First-principles data

## RbBaAlF6 (space group F-43m)
r2SCAN meta-GGA results
calculated bandgap: 8.65 eV

## Ba2TaSbO6 (space group R3)
r2SCANh results
calculated bandgap: 3.47 eV

## lithium metaaluminate (space group P63mc)
r2SCAN meta-GGA results
calculated bandgap: 7.50 eV

## Pb3O2(SO4) (space group P21/m)
HSE06 hybrid DFT results
calculated bandgap: 3.88 eV

## NbSeBr (space group P21/m)
r2SCAN+rVV10 results
calculated bandgap: 0.00 eV

## BaMg4Ge3 (space group P4/mmm)
HSE06 hybrid DFT results
calculated bandgap: 0.00 eV

## Ca3CdSn2 (space group P-3m1)
r2SCAN meta-GGA results
calculated bandgap: 0.00 eV

## Li11Bi2I5 (space group R3m)
HSE06 hybrid DFT results
calculated bandgap: 1.13 eV

## Lu3SbF12 (space group Pm)
HSE06 hybrid DFT results
calculated bandgap: 6.69 eV

## quadruple perovskite CeCu3Fe4O12 (space group Im-3)
r2SCAN+U results
calculated bandgap: 0.00 eV

## M-type lutetium tantalate (space group C2/c)
HSE06 hybrid DFT results
calculated bandgap: 5.70 eV

## Sn2ClF7 (space group P4mm)
r2SCAN+rVV10 results
calculated bandgap: 2.84 eV

## CaMnOsGe2 (space group I-4m2)
r2SCAN meta-GGA results
calculated bandgap: 0.00 eV

## SrAlSiN3 (space group Cc)
HSE06 hybrid DFT results
calculated bandgap: 4.60 eV

## FrVOF3 (space group P4bm)
r2SCAN+rVV10 results
calculated bandgap: 2.14 eV

## KZnCrO3 (space group R3m)
HSE06 hybrid DFT results
calculated bandgap: 3.52 eV